{"compound": "ordered Si0.5Ge0.5", "space_group": "P-6m2, hexagonal", "system": "+1.6% (0001) biaxial strain", "method": "r2SCAN", "E(ε) − E(0) [meV/atom]": 7.143, "avg. in-plane stress (+ = tension) [GPa]": 3.251}
{"compound": "InBPSb", "space_group": "R3m, rhombohedral", "method": "PBEsol", "lowest Γ-point phonon frequency excluding acoustic modes (imaginary reported as negative) [cm⁻¹]": 62.57}
{"compound": "Li3Co2VO6", "space_group": "C2/m, monoclinic", "system": "[010] axis strained uniaxially by -1%", "method": "PBEsol", "longest V–neighbour distance in the first coordination sphere [angstrom]": 1.975, "mean transverse strain ε_trans [%]": 0.256}
{"compound": "CaH12O6I2", "space_group": "P321, trigonal", "method": "PBEsol", "electron band mass [m_0]": 0.37}